Calculations on an O atom (bonded to H and C, and to La of the surface; donating an H bond to O) of intact adsorbed MeOH on hydroxylated (0001) surface of hexagonal La₂O₃ with 10.0 OH groups per nm² (surface coverage 0.83 nm⁻²) with r2SCAN ΔSCF on r2SCAN+rVV10 geometries (remark: its lab check passed, but had no case like this; one of several forms of this termination; the surface is metastable, as it has a lower form; the substrate's O line converged slowly; a bond of the surface opens) yield an initial-state contribution to the O 1s core-level shift relative to the substrate peak of 2.39 eV.
With r2SCAN ΔSCF on r2SCAN+rVV10 geometries, we obtain for an O atom (bonded to C, and to Mg of the surface; one of 2 alike) of intact adsorbed CoCp(CO)2 on clean (100) surface of MgO (surface coverage 0.71 nm⁻²) (remark: its lab check passed, but had no case like this) an initial-state contribution to the O 1s core-level shift relative to the substrate peak of 4.76 eV.
Calculations on an O atom (in a molecule with no bond to the surface; bonded to H and O; accepting an H bond from O, donating an H bond to O) of intact adsorbed H2O2 on hydroxylated α-Al₂O₃(0001) termination with 15.3 μ-OH/nm² (surface coverage 0.73 nm⁻²) with r2SCAN ΔSCF on r2SCAN+rVV10 geometries yield an initial-state contribution to the O 1s core-level shift relative to the substrate peak of 2.96 eV.